First-principles data

trigonal SrCdSnH₂ [P3m1], (112̄0) surface plane, d_slab = 9.5 Å
functional: RPBE
electron affinity: 3.24 eV

rhombohedral InGaSe₂ [R3m], 2D sheet, thickness of 2 layers
functional: r²SCAN+D3(BJ)
remark: doubtful
electron affinity: 4.64 eV

rhombohedral Pb₄CdSTe₄ [R3m], (112̄0) surface plane, d_slab = 4.4 Å
functional: r2SCAN meta-GGA
electron affinity: 3.52 eV

trigonal CdZnSe₂ [P3m1], (112̄0) surface plane, d_slab = 6.2 Å
functional: DFT (PBEsol)
electron affinity: 3.91 eV

SrZn2Sb2 [P-3m1], (11-20) surface, 6.7 Å film
functional: DFT (PBEsol)
electron affinity: 3.34 eV

antifluorite sodium monosulfide [Fm3̄m], (110) surface plane, d_slab = 9.3 Å
functional: HSE06@PBE
electron affinity: 2.12 eV

rhombohedral Mg₂CdZnO₄ [R3m], (112̄0) surface plane, d_slab = 4.7 Å
functional: HSE06 hybrid DFT
electron affinity: 3.75 eV

orthorhombic hafnium germanate [Cmmm], (100) surface plane, d_slab = 13.2 Å
functional: PW91
electron affinity: 6.87 eV

galena (lead monosulfide), (001) surface plane, d_slab = 9.0 Å
functional: HSE06 hybrid DFT
electron affinity: 3.35 eV
expt.: PbS (Fm-3m): electron affinity = 4.6 eV (300 K)

Cs2SiF6 [Fm-3m], (110) surface, 6.3 Å film
functional: HSE06@PBE
electron affinity: 1.07 eV

monoclinic aluminum orthotantalate [P2/c], (001) surface plane, d_slab = 4.9 Å
functional: DFT (PBE)
electron affinity: 4.04 eV

trigonal CaZn₂AsSb [P3m1], (112̄0) surface plane, d_slab = 8.5 Å
functional: PW91
electron affinity: 3.35 eV

BiSbSeTe₂, 2D sheet
functional: SCAN
electron affinity: 4.53 eV

monoclinic GeSiO₄ [P2₁], (001) surface plane, d_slab = 7.0 Å
functional: PW91
electron affinity: 5.17 eV

orthorhombic Hg₅Se₂Te₃ [Imm2], (100) surface plane, d_slab = 9.2 Å
functional: DFT (PBE)
electron affinity: 4.50 eV

trigonal InGaP₂ [P3m1], (112̄0) surface plane, d_slab = 10.0 Å
functional: PBEsol+D3
electron affinity: 3.93 eV

cubic cobalt sulfoantimonide [P2₁3], (001) surface plane, d_slab = 5.8 Å
functional: DFT (PBEsol)
electron affinity: 4.44 eV

3R-MoSSe, 2D sheet, thickness of 3 layers
functional: HSE06 hybrid DFT
remark: doubtful
electron affinity: 3.46 eV

Bi₂Te₂S, 2D sheet
functional: PBE+D3(BJ)
electron affinity: 4.85 eV

monoclinic magnesium metasilicate [C2/m], (100) surface plane, d_slab = 15.6 Å
functional: DFT (PBE)
electron affinity: 3.40 eV

cadmium(II) selenide, (101̄0)-oriented film, thickness of about 11 Å, with substitution of the outermost Se by Te
functional: HSE06 hybrid DFT
electron affinity: 3.95 eV

orthorhombic Ga₂AlSb₃ [Imm2], (010) surface plane, d_slab = 13.0 Å
functional: DFT (PBEsol)
electron affinity: 4.13 eV

CaF2 [Pnma], (010) surface, 3.6 Å film
functional: DFT-LDA
electron affinity: 1.31 eV

rhombohedral zinc silicon nitride [R3m], (112̄0) surface plane, d_slab = 7.6 Å
functional: optB88-vdW
electron affinity: 4.27 eV